DFT results

Calculations on MnFe2Co3Ni4 (space group Pmm2) with GGA-PBEsol (remark: doubtful) yield a mean Co–neighbor distance (12 nearest neighbors) of 2.455 angstrom.